Computed values

When rock-salt PbSe [Fm-3m] (-1% uniaxial strain along [111]) is calculated with HSE06@PBE, the calculated E_g is 0.66 eV. Experiment gives unstrained PbSe (Fm-3m) a band gap of 0.28 eV (direct).